With HSE06 on r2SCAN+rVV10 geometries, we obtain for the 180° domain wall on (100) in polar orthorhombic (Pca21) HfO2 (with the tetragonal pattern kept and the polar layers shifted by half a cell, at -3% biaxial strain across the polar axis) (remark: not checked against measurements) a barrier for the whole wall to move one step, with oxygen staying in its cation tetrahedron of 1.7 mJ/m².